{"formula": "gas-phase abstraction Al(CH3CH(CH3)O)(CH3)2 + H → Al(CH3CH(CH2)O)(CH3)2 + H2", "xc": "ωB97X-D3(BJ)", "internuclear separation of the reacting C–H bond in the first reactant [Å]": 1.10, "C-H Mayer BO (reacting bond, reactant 1)": 0.97, "Hirshfeld charge q_Al in reactant 1 [e]": 0.61, "reaction-centre C charge in the first reactant by Hirshfeld partitioning [e]": -0.12}